Simulation summary

Ra6Ru3O12Cl2 [P-3m1] was studied in r2SCAN, where its average Bader charge of Ra equals 1.65 e, its average Bader charge of Ru equals 1.92 e, its average Bader charge of O equals -1.16 e and its average Bader charge of Cl equals -0.86 e.
Within r2SCAN+U+rVV10, Ti3SeBr7 [P3] is found to have an average Bader charge of Ti of 1.75 e, an average Bader charge of Se of -0.96 e and an average Bader charge of Br of -0.61 e.
Hf2ZrN4 [Cmcm] was studied in r2SCAN, where its average Bader charge of Hf equals 2.40 e, its average Bader charge of Zr equals 2.35 e and its average Bader charge of N equals -1.79 e.
Within r2SCAN, Na3NiRh3S8 [R-3m] is found to have an average Bader charge of Na of 0.86 e, an average Bader charge of Ni of 0.76 e, an average Bader charge of Rh of 0.64 e and an average Bader charge of S of -0.66 e.
BaCu2Sb2 [P4/nmm] was studied in r2SCAN, where its average Bader charge of Ba equals 1.27 e, its average Bader charge of Cu equals -0.09 e and its average Bader charge of Sb equals -0.55 e.
In2Ga5 [C2/m] was studied in r2SCAN, where its average Bader charge of In equals 0.23 e and its average Bader charge of Ga equals -0.09 e.
C16H8Fe3N2O9S2 [P-1] was studied in r2SCAN+rVV10, where its average Bader charge of N equals -1.34 e, its average Bader charge of H equals 0.17 e, its average Bader charge of Fe equals 0.83 e, its average Bader charge of C equals 0.67 e, its average Bader charge of O equals -1.19 e and its average Bader charge of S equals -0.60 e.
Within r2SCAN+rVV10, CsScP2Se7 [C2] is found to have an average Bader charge of Cs of 0.84 e, an average Bader charge of Sc of 1.79 e, an average Bader charge of P of 0.53 e and an average Bader charge of Se of -0.53 e.